Computed values

We ran ωB97M-V without VV10//ωB97X-D3(BJ) on gaseous GeCl3(StBu) (name: (tert-butanethiolato)trichlorogermane) and found that its electric dipole moment is 3.45 D.
We ran B3LYP-D4/C-PCM on the second intermediate in the aqueous cleavage of the Si-N bond of Si(NHSiH3)2(OH)-NHSiH3 (a cluster model of silicon nitride) by HF with H3PO4 (3 further explicit waters, etchant at 1 mol/L, its parts already together, associative path; at this point: adduct) and found that its length of the Si–N bond to the leaving group is 2.026 angstrom.
When the gas-phase ion-pair formation e⁻ + SnMe(NMe2)2 → Sn(NMe2)2⁺ + CH3⁻ + e⁻ is calculated with r2SCAN-D4//ωB97X-D3(BJ) (remark: not checked against measurements), the thermodynamic threshold energy at 0 K is 7.94 eV.
We ran RPBE//rev-vdW-DF2 on CH3CH2C(C)O* + O* → CH3CHC(C)O* + OH* on Ru(10-15) and found that its E_a relative to separately adsorbed reactants is 1.23 eV.
We ran r²SCAN on F at the coincidence interface of Ir(111) with Si-terminated 3C-SiC(111) (one solute atom per 0.77 nm², matched at 4:3 surface cells, rotated by 30°, SiC strained by 1.9% and 1.9%) (remark: this method missed its lab check; an idealized interface, with no sites tried inside the SiC; the conductor would break within itself first) and found that its solute-induced change in the work of separation per solute atom in the Rice-Wang model, solute on the Ir side after fracture (negative = embrittling) is -1.73 eV and its ΔW_sep per unit area, solute staying with the Ir slab on separation is -0.36 J/m^2.
When the reaction Ru(chd)(CO)3 → Ru(chd)(CO)2* + CO (Ru(chd)(CO)3 = tricarbonyl(1,3-cyclohexadiene)ruthenium) on amorphous TiO2 with 4.1 OH per nm² (1.46 nm² cell) is calculated with r2SCAN+rVV10 (remark: one patch of a glass that a learned potential made), the Bader charge of the reacting O atom at the transition state is -1.19 e, the Bader charge of the reacting Ru atom at the transition state is 0.84 e and the Bader charge of the reacting C atom at the transition state is 1.13 e.
We ran HSE06 (partly with r2SCAN force constants) + T-matrix and Boltzmann transport on interstitial P in zinc-blende GaAs (F-43m) (charge +1, no free-carrier scattering, 1e20 defects/cm³) (remark: the same calculation in r2SCAN missed its lab check on dopants that give free carriers; the defect's scattering is probably a little low; from a small supercell, whose images affect the defect strongly) and found that its mean defect-induced phonon scattering rate at 0.5 THz is 0.41 ns⁻¹, its mean defect-induced phonon scattering rate at 1 THz is 18 ns⁻¹, its mean defect-induced phonon scattering rate at 1.5 THz is 95 ns⁻¹, its mean defect-induced phonon scattering rate at 2 THz is 78 ns⁻¹, its mean defect-induced phonon scattering rate at 3 THz is 68 ns⁻¹ and its mean defect-induced phonon scattering rate at 4 THz is 46 ns⁻¹.
When a vacancy on the O sublattice in baddeleyite-type HfO2 (on the O site with 4 Hf neighbours at a mean 2.20 Å, net spin 1 μB at charge +1 and 0 μB at charge 0, in a metastable form at charge +1) is calculated with HSE06 (remark: the host also self-traps holes; such values missed their lab check), the emission FWHM at 0 K for hole capture in charge state 0 is 0.49 eV.
When the reaction SnH3* → SnH* + H2(g) (elimination from an adsorbed fragment; the group's H leaves with one of its own H atoms) at the two atoms of one dimer (Ge-SnH3 and Ge-H) on otherwise hydrogen-covered silicon (001)-(2×1) surface (2.36 nm² cell) is calculated with r2SCAN+rVV10 (remark: not checked against measurements; a higher saddle may lie on the way; the surface rearranged as it relaxed), the E_a is 1.34 eV and the reverse activation energy from the adsorbed products is 0.75 eV.
When single Ag atom on freestanding monolayer h-BN with one N vacancy is calculated with RPBE on r2SCAN+rVV10 geometries (remark: the same calculation in r2SCAN+rVV10 missed its lab check), the E_b at the lowest-energy site, relative to the free atom (positive = bound) is 1.56 eV, the transition-state energy for penetration relative to the free atom is 2.07 eV, the ΔE at the most stable site, relative to an adatom on the defect-free sheet is -1.78 eV and the transition-state energy of through-layer migration, adatom on the pristine layer as reference is 1.84 eV.
We ran CCSD(T)//ωB97X-D3(BJ) on the loss of NH2 from HfCl3(NH2) to give HfCl3 in the gas phase (remark: not checked against measurements) and found that its D_0 is 4.62 eV.
We ran BEEF-vdW on rescaled rev-vdW-DF2 geometries on Si_Ti in γ-TiAl(110) (Al termination, site depth 4.2 Å) (indices of the four-atom cell) (remark: the same calculation in rev-vdW-DF2 missed its lab check on pure metals) and found that its Si_Ti defect formation energy with chemical potentials from solid Si and solid Ti is 0.07 eV.
When acetic acid adsorbed on hydroxylated hexagonal La2O3(0001), with 10.0 OH per nm² (coverage 0.83 per nm², intact) is calculated with r2SCAN+rVV10 (remark: one of several forms of this termination; the surface is metastable, as it has a lower form; at best metastable, as a reacted form is lower in r2SCAN+rVV10; a bond of the surface opens), the E_def,surf is 1.29 eV, the adsorbate preparation energy is 1.52 eV, the adsorbate-surface interaction energy relative to the deformed fragments is -3.69 eV and the non-local van der Waals contribution to the adsorption energy is -0.32 eV.
We ran B2GP-PLYP-D3(BJ)//ωB97X-D3(BJ) on the gas-phase dissociative ionization e⁻ + SeH(SMe) → Se(SMe)⁺ + H + 2 e⁻ (remark: not checked against measurements) and found that its thermodynamic threshold energy at 0 K is 11.11 eV.
We ran PBEsol on Pca2_1 HfO2:(Al,Sc) with 6.25% Al and 6.25% Sc on the cation sublattice and 3.12% charge-compensating V_O on the O sublattice (stress-free, one quasi-random Hf28Al2Sc2O62 cell, uniform polarization reversal through the tetragonal structure) (remark: the same calculation in r2SCAN+rVV10 missed its lab check; the tetragonal structure is distorted; real films switch at far lower fields) and found that its intrinsic E_c from the steepest slope of the path (forward) is 11.5 MV/cm and its intrinsic E_c from the steepest slope of the path (backward) is 31.8 MV/cm.
When a freestanding (111)-oriented monoclinic Hf0.5Zr0.5O2 (P21/c) thin film with a thickness of 5 cation layers (Hf and Zr in alternate planes, with 1 NH3 taken up on each face per 49 Å² cell) is calculated with r2SCAN+rVV10 (remark: not checked against measurements), the mean metal–ligand bond distance ⟨d⟩ in metal layer 1 numbered from the surface and averaged over the two faces is 2.123 angstrom, the mean metal–ligand bond distance ⟨d⟩ in metal layer 2 numbered from the surface and averaged over the two faces is 2.130 angstrom and the mean metal–ligand bond distance ⟨d⟩ in metal layer 3 numbered from the surface and averaged over the two faces is 2.132 angstrom.